First-principles data

- scheelite-type terbium chromate(V): r²SCAN+U antiferromagnetic ordering temperature in the absence of 4f moments 5.9 K, mean-field ordering temperature excluding 4f moments 8.3 K, Curie–Weiss temperature excluding 4f moments 6.3 K, magnon bandwidth 9.5 meV, highest magnon speed 0.67 km s⁻¹, minimum magnon velocity v_min 0.54 km s⁻¹
- Ba₃H₄S₅ in P3̄m1: r²SCAN+rVV10 first-neighbor distance r(H–S) 1.34 Å, first-neighbor distance r(Ba–S) 3.14 Å
- Hf4SeS in P-6m2: r2SCAN meta-GGA V/N 20.1 Å³/atom
- MnN₄SrTa₂ in Cmcm: HSE06 hybrid DFT theoretical VBM–CBM gap 0.00 eV